HSEsol run on Li3LuO3 (P21/c) finished: calculated least direct gap = 6.50 eV, density = 5.87 g/cm³, energy above competing phases = 17 meV/atom